arsenic dangling bond backed by two Ga atoms and one As atom, near an Al₂O₃/GaAs(001) (As-terminated) interface, 1.6 Å into the GaAs from interface 2, the lower As-terminated (001) face of GaAs against Al2O3, total charge 0, reaction: As-H → H in one of that atom's back bonds
functional: RPBE
remark: one path at one site in one model; the bonds that change differ from those named; the reactants have a lower arrangement; not checked against measurements
forward barrier: 0.36 eV
reaction energy (final less initial state): -0.62 eV

regular Si-Ge bond near the interface of SiO2 on Ge(001), 0.2 Å into the amorphous SiO2 from interface 2, total charge +1, reaction: Si-H-Ge → Si-Ge + H on a nearby anion
functional: HSE06 hybrid DFT
remark: one path at one site in one model; an end point may not be fully relaxed; more than one step, with one saddle converged; not checked against measurements
forward barrier: 1.16 eV

Si dangling-bond defect of the Si_2O≡Si type near the interface of HfO₂ on Si(001), 0.4 Å into the Si from interface 1, the upper (001) face of Si against HfO2, total charge 0, reaction: Si• + HCl → Si-Cl + H
functional: LC-ωPBE
remark: one path at one site in one model; the released atom ends up bonded, not free; an end point may not be fully relaxed; more than one step, with one saddle converged; the path dips below its start; not checked against measurements
forward barrier: 0.26 eV

S vacancy near the interface of amorphous Al₂O₃ on monolayer MoS₂, 1.5 Å into the monolayer MoS2 from interface 2, total charge +1, reaction: H in the S vacancy → the vacancy + H on a nearby anion
functional: HSE06+D3(BJ)
remark: one path at one site in one model; not checked against measurements
forward barrier: 1.64 eV
reverse barrier: 3.01 eV
reaction energy (final less initial state): -1.37 eV